We ran DFT (r2SCAN) on melilite-type Na$_2$LiBe$_2$F$_7$ and found that its crystal density is 2.49 g cm⁻³, its E$_{compound}$ − E$_{competing}$ phases is 4 meV per atom and its cohesive energy per atom is 4.77 eV/atom.
In experiments on MoO(PO4) (P4/n), the density is 4.06 g/cm³ (single crystal, directly measured density). When monoclinic MoO(PO$_4$) (No. 9) is calculated with r²SCAN+U, the crystal density is 3.96 g cm⁻³ and the E$_{compound}$ − E$_{competing}$ phases is 6 meV per atom.
In experiments on Fe3B (tetragonal, I-4), the density is 7.3 g/cm³ (theoretical density). When orthorhombic Fe3B (Pnma) is calculated with DFT (r2SCAN), the crystal density is 7.47 g cm⁻³, the E$_{compound}$ − E$_{competing}$ phases is 21 meV per atom, the cohesive energy per atom is 5.20 eV/atom and the DOS at the Fermi level is 0.42 per eV per atom.
When rhombohedral AuScSe$_2$ (No. 166) is calculated with DFT (r2SCAN), the crystal density is 6.36 g cm⁻³.